DFT results

Q: What does PET-OMAD-S (machine-learned potential) give for the (100) surface plane of Pt4In intermetallic (I4/m, no. 87) (t_film = 9.4 Å)?
A: The surface energy is 1.6 J/m2.

Task: estimate the PBEsol result for a (001) slab of BaMgAg intermetallic (ca. 9 Å thick, in the ordered crystal's own setting, outermost Ba sites occupied by Eu).
Answer: mean distance to the nearest neighbour 2.938 Å, height between the outermost atoms 7.510 Å and distance from a replaced site to the nearest atom of the rest of the film 3.158 Å

Task: estimate the vdW-DF3-opt1 result for the (110) surface plane of RuPt intermetallic (P4/mmm, no. 123) (t_film = 11.4 Å).
Answer: work function 5.5 eV

Q: What does WC give for TiTa4Mn5 intermetallic (P4/mmm, no. 123)?
A: The density of states within about 0.2 eV of the Fermi level is 0.612 states/eV per atom.

Q: What does HSEsol+SOC give for the (100) surface plane of MgAuCu2 intermetallic (I4/mmm, no. 139) (t_film = 3.9 Å)?
A: The theoretical band gap is 0.0 eV.

Task: estimate the HSE06 result for a neutral Hf vacancy in Hf2ZrPd9 (P4/mmm) (24-atom cell) (remark: doubtful: the average over energy may be far from the value at the Fermi level itself, and can even change the other way).
Answer: density of states within about 0.4 eV of the Fermi level 0.256 states/eV per atom

Task: estimate the HSE06 result for Cu substituting for Nb in Nb3Te4 (P63/m) (1 in 12).
Answer: density of states within about 0.4 eV of the Fermi level 0.231 states/eV per atom

Q: What does r²SCAN give for Si substituting for Co (12-fold site) in Co4N (Pm-3m) (1 in 28)?
A: The lattice constant a is 3.702 Å, the mean distance from the doped site to its 12 nearest neighbours is 2.562 Å and the change in volume per atom is -0.210 %.

Task: estimate the r²SCAN+SOC result for L12 AgPt3(311) surface (Pm-3m, no. 221) (t_film = 7.1 Å).
Answer: surface energy 1.8 J/m2

Q: What does BEEF-vdW give for cesium rubidium fluoride (CsRbF4) (Cmmm, no. 65)?
A: The theoretical band gap is 0.0 eV.

Q: What does r²SCAN give for the (11-20) surface plane of titanium molybdenum carbide (Ti3MoC4) (R-3m, no. 166) (t_film = 4.6 Å)?
A: The density of states within about 0.2 eV of the Fermi level is 0.465 states/eV per atom.

Task: estimate the SOGGA11 result for Y8GeAs3Te4 (R-3m, no. 166).
Answer: density of states within about 0.4 eV of the Fermi level 0.328 states/eV per atom